DFT results

## Se2 Si1 Te3 Y6 (space group C2/m)
r2SCAN+rVV10 results
elastic constant (C11): 125 GPa
elastic constant (C12): 36.4 GPa
elastic constant (C13): 51.8 GPa
elastic constant (C22): 125 GPa
elastic constant (C23): 51.7 GPa
elastic constant (C33): 115 GPa

## Hg3 La4 Ni2 (space group P2/m)
r2SCAN results
width of hyperbolic range: 0.00 eV
mean interband ε2 from 800 to 2500 nm: 42